Simulation summary

r²SCAN predicts that ScIrSn intermetallic (#194) has an ε_2^inter(3 eV) of 13 and an ε_2^inter(5 eV) of 9.3.